| Formula | Case | Functional | Remark | Result |
|---|---|---|---|---|
| EtCOOH adsorbed on fluorinated monoclinic HfO2(-111), with 18.3 F per nm² | intact molecule, surface coverage 0.76 nm^-2 | RPBE-D3//r²SCAN+rVV10 | not checked against measurements; the surface is metastable, as it has a lower form; a bond of the surface opens | E_slab+ads − E_slab − E_ads,free -0.97 eV |
| HCHO* on Ru(10-11) | - | r²SCAN+rVV10//rev-vdW-DF2 | the same calculation in rev-vdW-DF2 missed its lab check | chemisorption or physisorption energy (negative if bound) -2.24 eV; formation energy w.r.t. CH4(g) + H2O(g) + H2(g) 0.37 eV |
| HfCp(NMe2)3 adsorbed on bare AlN(10-10) | coverage 0.59 per nm², intact | HSE06-D3//r²SCAN+rVV10 | not checked against measurements; partly dissociated, with a bond stretched by over 18%; at best metastable, as a reacted form is lower in r2SCAN+rVV10 | E_slab+ads − E_slab − E_ads,free -4.82 eV |
| propane adsorbed on α-cristobalite SiO2(101) with 4.9 single silanols per nm² | intact molecule, surface coverage 0.61 nm^-2 | rev-vdW-DF2//r²SCAN+rVV10 | the same calculation in r2SCAN+rVV10 missed its lab check | E_slab+ads − E_slab − E_ads,free -0.27 eV |
| H2O2 adsorbed on Rh(111) precovered with 6.0 CH3C per nm² | 1.01 nm² cell | rev-vdW-DF2 | this method missed its lab check on clean surfaces | chemisorption or physisorption energy (negative if bound) -0.69 eV |
| SiH3(NMe2) adsorbed on θ-TaN(0001), with a full layer of NH in the places of the next N | intact molecule, surface coverage 1.12 nm^-2 | rev-vdW-DF2 | not checked against measurements; an idealized termination | E_slab+ads − E_slab − E_ads,free -0.45 eV |
| iPrOH adsorbed on hydroxylated monoclinic ZrO2(-111), with 4.5 bridging OH per nm² | intact molecule, surface coverage 0.75 nm^-2 | rev-vdW-DF2//r²SCAN+rVV10 | not checked against measurements; a bond of the surface opens | E_slab+ads − E_slab − E_ads,free -1.23 eV |
| H2S on (2×1) Si0.5Ge0.5(100) with the dimer dangling bonds saturated by hydrogen, one H per dimer atom | intact molecule, surface coverage 0.82 nm^-2 | RPA@PBEsol//r²SCAN+rVV10 | not checked against measurements; one random arrangement of the alloy | E_slab+ads − E_slab − E_ads,free -0.17 eV |
| SiMe2(NMe2)2 adsorbed on bare Ti(0001) | intact molecule, surface coverage 0.84 nm^-2 | r²SCAN+rVV10 | this method missed its lab check; the slab's magnetism is unchecked; the slab's magnetism is probably much exaggerated; at best metastable, as a reacted form is lower in r2SCAN+rVV10 | E_slab+ads − E_slab − E_ads,free -1.28 eV |
| H2S on clean tetragonal SrTiO3(001) with an outermost TiO2 layer | intact molecule, surface coverage 0.83 nm^-2 | HSE06-D3//r²SCAN+rVV10 | not checked against measurements; the real surface's reconstruction is left out | E_slab+ads − E_slab − E_ads,free -0.77 eV |
| O-precovered Mo(110) (10.7 O per nm²) with adsorbed N2H4 | cell cross-section 1.12 nm^2 | RPBE//rev-vdW-DF2 | the same calculation in rev-vdW-DF2 missed its lab check on clean surfaces; the layer has a lower arrangement that the search missed | chemisorption or physisorption energy (negative if bound) -0.94 eV; adsorption energy relative to that on the clean surface (positive = destabilized) -0.03 eV |
| AlClF2 on the Al/Ir-terminated (110) surface of IrAl | - | optB88-vdW//rev-vdW-DF2 | the same calculation in rev-vdW-DF2 missed its lab check | chemisorption or physisorption energy (negative if bound) -2.31 eV; ΔE_f [Al(s), HCl(g), HF(g), H2(g) reference] -6.12 eV |
| CF2 on clean Ge(100)-p(2×2) with buckled dimers | intact molecule, surface coverage 0.78 nm^-2 | RPA@PBEsol//r²SCAN+rVV10 | not checked against measurements | E_slab+ads − E_slab − E_ads,free -1.39 eV |
| N2* on Ir(111) | - | rev-vdW-DF2 | this method missed its lab check | chemisorption or physisorption energy (negative if bound) -0.62 eV; E_f (vs. NH3(g), H2(g)) 1.06 eV |
| phenol adsorbed on Si(100)-(2×1), with one Cl on each dimer atom | intact molecule, surface coverage 0.85 nm^-2 | HSE06-D3//r²SCAN+rVV10 | not checked against measurements | E_slab+ads − E_slab − E_ads,free -0.37 eV |
| PH3 adsorbed on hydroxylated β-Ga2O3(010), with 5.8 terminal OH and 5.8 bridging OH per nm² | coverage 0.73 per nm², intact | rev-vdW-DF2//r²SCAN+rVV10 | not checked against measurements | E_slab+ads − E_slab − E_ads,free -0.35 eV |
| HN(CH3)2 on the Al/Ni-terminated (110) surface of NiAl | - | r²SCAN+rVV10//rev-vdW-DF2 | the same calculation in rev-vdW-DF2 missed its lab check | chemisorption or physisorption energy (negative if bound) -1.22 eV; formation energy w.r.t. CH4(g) + NH3(g) + H2(g) 0.90 eV |
| CO adsorbed on Si-terminated CoSi2(111) | - | r²SCAN+rVV10//rev-vdW-DF2 | the same calculation in rev-vdW-DF2 missed its lab check | chemisorption or physisorption energy (negative if bound) -1.75 eV; formation energy w.r.t. CH4(g) + H2O(g) + H2(g) 1.32 eV |
| atomic H adsorbed on a free monolayer of MoS2, with one top S in 16 missing | coverage 0.72 per nm² | r²SCAN+rVV10 | not checked against measurements | E_slab+ads − E_slab − E_ads,free -2.70 eV; adsorption energy per half H2 molecule consumed, free H2 as reference -0.36 eV |
| BuOH adsorbed on bare monoclinic WO3(001) | coverage 0.92 per nm², intact | RPBE-D3//r²SCAN+rVV10 | - | E_slab+ads − E_slab − E_ads,free -1.09 eV |
| ZrCl4 adsorbed at the bare (001) face of β-Mo2N | intact molecule, surface coverage 0.69 nm^-2 | r²SCAN+rVV10 | this method missed its lab check; the surface is metastable, as it has a lower form | E_slab+ads − E_slab − E_ads,free -4.34 eV |
| H2O adsorbed on Cu(100), with half a layer of Cl in fourfold hollows (c(2×2)) | intact molecule, surface coverage 0.99 nm^-2 | vdW-DF2 | not checked against measurements | E_slab+ads − E_slab − E_ads,free -0.17 eV |
| TiCl4 adsorbed on fluorinated MgO(111), with 13.1 bridging F per nm² | intact molecule, surface coverage 1.09 nm^-2 | HSE06-D3//r²SCAN+rVV10 | not checked against measurements | E_slab+ads − E_slab − E_ads,free -0.61 eV |
| GaMe3 adsorbed on bare anatase TiO2(101) | coverage 0.86 per nm², intact | RPBE-D3//r²SCAN+rVV10 | not checked against measurements | E_slab+ads − E_slab − E_ads,free -1.00 eV |
| C2H4 adsorbed on bare W(110) | coverage 0.88 per nm², intact | vdW-DF2 | the same calculation in r2SCAN+rVV10 missed its lab check | E_slab+ads − E_slab − E_ads,free -0.70 eV |
| AlH3(N(CH3)3) adsorbed on Al-terminated θ-CuAl2(001) precovered with 15.7 Al per nm² | cell cross-section 1.46 nm^2 | r²SCAN+rVV10//rev-vdW-DF2 | the same calculation in rev-vdW-DF2 missed its lab check on clean surfaces | chemisorption or physisorption energy (negative if bound) -1.35 eV; adsorption energy relative to that on the clean surface (positive = destabilized) 0.65 eV |
| WF6 adsorbate on a clean GaAs(110) substrate | intact molecule, surface coverage 0.74 nm^-2 | rev-vdW-DF2//r²SCAN+rVV10 | the same calculation in r2SCAN+rVV10 missed its lab check | E_slab+ads − E_slab − E_ads,free -0.33 eV |
| atomic Cl adsorbed on Si-terminated tetragonal MoSi2(112) precovered with 9.7 N per nm² | 1.24 nm² cell | optB88-vdW//rev-vdW-DF2 | the same calculation in rev-vdW-DF2 missed its lab check on clean surfaces; the surface itself rearranges; the layer has a lower arrangement that the search missed; may include a further rebuilding of the surface | chemisorption or physisorption energy (negative if bound) -4.21 eV; adsorption energy relative to that on the clean surface (positive = destabilized) -0.44 eV |
| PhSH adsorbed on bare Co(0001) | coverage 1.19 per nm², intact | vdW-DF2 | the same calculation in r2SCAN+rVV10 missed its lab check; at best metastable, as a reacted form is lower in r2SCAN+rVV10 | E_slab+ads − E_slab − E_ads,free -0.76 eV |
| AlF on the Al/Rh-terminated (110) surface of RhAl | - | r²SCAN+rVV10//rev-vdW-DF2 | the same calculation in rev-vdW-DF2 missed its lab check | chemisorption or physisorption energy (negative if bound) -3.43 eV; formation energy, ΔE_form, using solid Al, HF gas and H2 gas as references -2.97 eV |
| SiH3CH3 adsorbed on Si-terminated Mo3Si(110) | - | r²SCAN+rVV10//rev-vdW-DF2 | the same calculation in rev-vdW-DF2 missed its lab check | chemisorption or physisorption energy (negative if bound) -1.54 eV; formation energy w.r.t. CH4(g) + SiH4(g) + H2(g) -1.29 eV |
| Hf(NEt2)4 adsorbed on TiN(111), with a full layer of NH in the places of the next N | intact molecule, surface coverage 0.68 nm^-2 | rev-vdW-DF2 | not checked against measurements; an idealized termination | E_slab+ads − E_slab − E_ads,free -0.88 eV |